First-principles data

When RbKCN2 (P-3m1) is calculated with r2SCAN, the net magnetization is 0.00 μB per atom. When Ag₂CuAsS₄ (Pmn2₁) is calculated with r2SCAN, the net magnetization is 0.00 μB per atom. When Na₄TiS₄ (I4̄2m) is calculated with r2SCAN+rVV10, the net magnetization is 0.00 μB per atom. We ran r2SCAN on ordered CuGa₀.₅Al₀.₅S₂ (Pmn2₁) and found that its net magnetization is 0.00 μB per atom.